Simulation summary

At the LDA, by the generalised Bloch theorem level, Ni₄FeGeTe₂ (R3m) shows a period of the spin spiral, by the generalised Bloch theorem of 12 Å.